Simulation summary

compound; space group; case; method; remark; result
beta-magnesium molybdate; -; self-trapped electron; DFT (r2SCAN); -; "stabilisation energy of the self-trapped state 0.89 eV; level depth from the CBM (E_CBM − E) 2.04 eV; lattice deformation energy 1.15 eV; migration barrier 0.42 eV"
Ba2 O16 Zr7; R-3; self-trapped electron; DFT (r2SCAN); -; "stabilisation energy of the self-trapped state 0.23 eV; level depth from the CBM (E_CBM − E) 0.94 eV; lattice deformation energy 0.71 eV"
Ba1 N2 Zr1; P4/nmm; self-trapped hole; DFT (r2SCAN); no self-trapped carrier was found; stabilisation energy of the self-trapped state 0.00 eV
Ba5SrO6; C2/m; self-trapped electron; DFT (r2SCAN); no self-trapped carrier was found; stabilisation energy of the self-trapped state 0.00 eV
diopside (CaMgSi2O6); C2/c; self-trapped hole; DFT (r2SCAN); -; "stabilisation energy of the self-trapped state 0.91 eV; trap level above the valence band edge 2.25 eV; lattice deformation energy 1.34 eV; migration barrier 0.24 eV"
CuPt-ordered Ga0.5Al0.5As; -; self-trapped hole; DFT (r2SCAN); no self-trapped carrier was found; stabilisation energy of the self-trapped state 0.00 eV
Ba4 Ga2 O7; P21/c; self-trapped hole; DFT (r2SCAN); -; "stabilisation energy of the self-trapped state 0.75 eV; trap level above the valence band edge 2.09 eV; lattice deformation energy 1.34 eV"
Bi2(SeO3)2(SeO4); C2/c; self-trapped hole; DFT (r2SCAN); -; "stabilisation energy of the self-trapped state 0.77 eV; trap level above the valence band edge 1.86 eV; lattice deformation energy 1.09 eV; migration barrier 0.27 eV"